First-principles data

crystal; space group; system; method; remark; result
TaN; P-6m2; randomly placed O atoms on N sites, 5.9 per 100 lattice sites, or 12% of the N sites; DFT (PBEsol); -; "typical nearest-neighbour O–O separation 2.91 Å; typical separation of O from its nearest N neighbour 2.88 Å; typical separation of O from its nearest Ta neighbour 2.23 Å; typical nearest-neighbour N–N separation 2.88 Å; typical separation of N from its nearest Ta neighbour 2.20 Å; typical nearest-neighbour Ta–Ta separation 2.87 Å"
niobium disilicide; P6222; randomly distributed O interstitials, concentration of 5.8 per 100 host sites; DFT (PBEsol); -; "typical nearest-neighbour O–O separation 3.48 Å; typical separation of O from its nearest Nb neighbour 2.30 Å; typical separation of O from its nearest Si neighbour 1.69 Å; typical nearest-neighbour Nb–Nb separation 3.24 Å; typical separation of Nb from its nearest Si neighbour 2.61 Å; typical nearest-neighbour Si–Si separation 2.55 Å"
W2N; I41/amd; randomly placed O atoms on N sites, 12.0 per 100 lattice sites, or 36% of the N sites; DFT (PBEsol); -; "typical nearest-neighbour O–O separation 2.83 Å; typical separation of O from its nearest N neighbour 2.67 Å; typical separation of O from its nearest W neighbour 2.10 Å; typical nearest-neighbour N–N separation 2.82 Å; typical separation of N from its nearest W neighbour 2.07 Å; typical nearest-neighbour W–W separation 2.68 Å"
iridium; Fm-3m; randomly distributed O interstitials, concentration of 2.9 per 100 host sites; DFT (PBEsol); -; "typical nearest-neighbour O–O separation 5.03 Å; typical separation of O from its nearest Ir neighbour 1.95 Å; typical nearest-neighbour Ir–Ir separation 2.68 Å"
cobalt disilicide; Fm-3m; randomly distributed O interstitials, concentration of 2.9 per 100 host sites; DFT (PBEsol); -; "typical nearest-neighbour O–O separation 4.81 Å; typical separation of O from its nearest Co neighbour 1.98 Å; typical separation of O from its nearest Si neighbour 1.68 Å; typical nearest-neighbour Co–Co separation 3.73 Å; typical separation of Co from its nearest Si neighbour 2.27 Å; typical nearest-neighbour Si–Si separation 2.63 Å"
ditantalum nitride; P-3m1; random distribution of O on the N sublattice, 3.0 defects per 100 lattice sites, i.e. 9% of the N sublattice; DFT (PBEsol); -; "typical nearest-neighbour O–O separation 4.53 Å; typical separation of O from its nearest N neighbour 3.04 Å; typical separation of O from its nearest Ta neighbour 2.19 Å; typical nearest-neighbour N–N separation 3.06 Å; typical separation of N from its nearest Ta neighbour 2.15 Å; typical nearest-neighbour Ta–Ta separation 2.94 Å"
ruthenium aluminide; Pm-3m; randomly distributed O interstitials, concentration of 11.8 per 100 host sites; DFT (PBEsol); -; "typical nearest-neighbour O–O separation 2.95 Å; typical separation of O from its nearest Al neighbour 1.82 Å; typical separation of O from its nearest Ru neighbour 2.09 Å; typical nearest-neighbour Al–Al separation 2.82 Å; typical separation of Al from its nearest Ru neighbour 2.51 Å; typical nearest-neighbour Ru–Ru separation 2.94 Å"
nickel monoaluminide; Pm-3m; randomly distributed O interstitials, concentration of 2.8 per 100 host sites; DFT (PBEsol); not fully relaxed; "typical nearest-neighbour O–O separation 5.03 Å; typical separation of O from its nearest Al neighbour 1.79 Å; typical separation of O from its nearest Ni neighbour 1.94 Å; typical nearest-neighbour Al–Al separation 2.82 Å; typical separation of Al from its nearest Ni neighbour 2.44 Å; typical nearest-neighbour Ni–Ni separation 2.80 Å"
iridium monosilicide; Pnma; randomly distributed O interstitials, concentration of 6.0 per 100 host sites; DFT (PBEsol); -; "typical nearest-neighbour O–O separation 4.03 Å; typical separation of O from its nearest Ir neighbour 2.11 Å; typical separation of O from its nearest Si neighbour 1.68 Å; typical nearest-neighbour Ir–Ir separation 2.82 Å; typical separation of Ir from its nearest Si neighbour 2.37 Å; typical nearest-neighbour Si–Si separation 2.69 Å"
titanium carbide; Fm-3m; random distribution of O on the C sublattice, 12.0 defects per 100 lattice sites, i.e. 24% of the C sublattice; DFT (PBEsol); -; "typical nearest-neighbour O–O separation 2.96 Å; typical separation of O from its nearest C neighbour 2.99 Å; typical separation of O from its nearest Ti neighbour 2.12 Å; typical nearest-neighbour C–C separation 3.01 Å; typical separation of C from its nearest Ti neighbour 2.07 Å; typical nearest-neighbour Ti–Ti separation 2.95 Å"
AlIr; Pm-3m; randomly distributed O interstitials, concentration of 6.1 per 100 host sites; DFT (PBEsol); "a cell changed shape, which a film might not allow; not fully relaxed"; "typical nearest-neighbour O–O separation 3.48 Å; typical separation of O from its nearest Al neighbour 1.81 Å; typical separation of O from its nearest Ir neighbour 2.05 Å; typical nearest-neighbour Al–Al separation 2.92 Å; typical separation of Al from its nearest Ir neighbour 2.51 Å; typical nearest-neighbour Ir–Ir separation 2.93 Å"
vanadium disilicide; P6222; randomly distributed O interstitials, concentration of 3.2 per 100 host sites; DFT (PBEsol); the interstitials may not be on their most stable site; "typical nearest-neighbour O–O separation 4.95 Å; typical separation of O from its nearest V neighbour 1.95 Å; typical separation of O from its nearest Si neighbour 1.78 Å; typical nearest-neighbour V–V separation 3.07 Å; typical separation of V from its nearest Si neighbour 2.48 Å; typical nearest-neighbour Si–Si separation 2.47 Å"